Computed values

monoclinic Sr6CrRu2O12 [C2/m, monoclinic]; r2SCAN+U; Drude plasma frequency 1.05 eV; r.m.s. Fermi speed 1.25 ×10⁵ m/s; ρλ 62.9 ×10⁻¹⁶ Ω m²; plasma frequency along the direction where it is lowest 0.46 eV; plasma frequency along the direction where it is highest 1.44 eV; best-axis ρλ 38.3 ×10⁻¹⁶ Ω m²
Hg4GeS6 [Cc]; r2SCAN+rVV10 shifted to the HSE06 gap; calculated onset energy in excess of the band gap E_g 0.06 eV; energy at which direct absorption first reaches 10 per micrometre 2.68 eV; absorption coefficient at 589 nm from direct transitions 7.2 per μm; photovoltaic efficiency limit of a 0.5 μm film from direct optical transitions 30.9 %
triclinic C6H11BrN2O [P-1, triclinic]; r2SCAN+rVV10 shifted to the HSE06 gap; n(589 nm) at 10° from the a axis 1.59; index of refraction at 43° to the b-axis for a wavelength of 589 nm 1.82; n(589 nm) at 24° from c 1.96
orthorhombic ordered Nb3In0.25Ga0.75 [Pmmm, orthorhombic]; r2SCAN; Nb–Nb nearest-neighbor distance 2.48 Å; nearest-neighbour bond length d(Nb–Ga) 2.84 Å; nearest-neighbour bond length d(Nb–In) 2.93 Å
monoclinic CsTlCO3 [C2/m, monoclinic]; r2SCAN; E_form -1.56 eV per atom
monoclinic C2H4N4 [Cc, monoclinic]; r2SCAN+rVV10 shifted to the HSE06 gap; n(589 nm) at 49° from the a axis 1.46; refractive index n along [010] at λ = 589 nm 1.75; n(589 nm) at 28° from c 1.77
orthorhombic LaCu3Al2 [Cmmm, orthorhombic]; r2SCAN; real dielectric function ε_1(633 nm) -2.4; ε″(633 nm) 19
cubic Rb2MnF6; r2SCAN+U; G 9.4 GPa; Young's modulus E 24.6 GPa; lateral contraction ratio ν 0.30; density 3.71 g/cc; bulk modulus 21.0 GPa; A^U 0.03 [observed: density = 3.73 g/cm³ (cubic, K2PtCl6 type, X-ray density)]